First-principles data

Q: What does a collision-limit estimate on r2SCAN-D4//PBE0-D3(BJ) give for the gas-phase reaction VCl3(hmds) → VCl3 + hmds (hmds: bis(trimethylsilyl)amido) (remark: not checked against measurements)?
A: The upper-bound log10 k(p→∞) at 200 °C, with k in s⁻¹ is -14.7, the upper-bound log10 k(p→∞) at 300 °C, with k in s⁻¹ is -8.5 and the upper-bound log10 k(p→∞) at 400 °C, with k in s⁻¹ is -4.1.

Q: What does a collision-limit estimate on ωB97M(2)//PBE0-D3(BJ) give for the gas-phase reaction SeMe(NCO) → SeMe + NCO (remark: not checked against measurements)?
A: The upper-bound log10 k(p→∞) at 200 °C, with k in s⁻¹ is -11.2, the upper-bound log10 k(p→∞) at 300 °C, with k in s⁻¹ is -6.1 and the upper-bound log10 k(p→∞) at 400 °C, with k in s⁻¹ is -2.6.